compound & symmetry & system & theory & remark & result \\
\hline
PbHg2S2Se & Cmc21 & - & PET-OMat-S (machine-learned potential) & - & bulk modulus K 39 GPa \\
yttrium scandium nitride (YScN$_2$) & R$\bar{3}$m & - & PET-MAD-S 1.6 (machine-learned potential) & - & mean atomic volume 13.0 Å^3/atom \\
AsSe$_2$ & R$\bar{3}$m & - & rVV10 & doubtful: it relaxed to a cell whose proportions differ from the given one's by over 8% & calculated VBM–CBM gap 0.00 eV \\
rubidium potassium silver telluride (RbKAg$_2$Te$_2$) & P$\bar{3}$m1 & - & HSE & - & mean atomic volume 33.9 Å^3/atom \\
HgCd$_4$SeTe$_4$ & Cm & external pressure of 4.5 GPa & HSE & - & mean atomic volume 31.1 Å^3/atom \\
B2 RhGa & Pm$\bar{3}$m & - & PBEsol+DMFT & - & max. long-lived d moment (PM state) 0.042 μ_B; max. instantaneous d moment 1.172 μ_B; quasiparticle mass enhancement 1/Z 1.091 \\
intermetallic MnFe$_2$Ni$_8$ & C2/m & +3.6% strain applied along the [100] axis & GGA-PBEsol & - & mean atomic volume 10.9 Å^3/atom \\
silver cadmium chloride (Ag$_2$CdCl$_4$) & C2/m & - & GGA-PBEsol & - & CBM effective mass 0.30 m₀ \\